We ran GGA-PBEsol on in-plane migration of the substitutional Co plus Ru-site vacancy pair along the Σ3 (111)[1-10] symmetric tilt boundary of RuAl with the CsCl structure (remark: not checked against measurements) and found that its segregation energy referenced to the identical defect in bulk RuAl (negative values favor segregation) is -0.98 eV.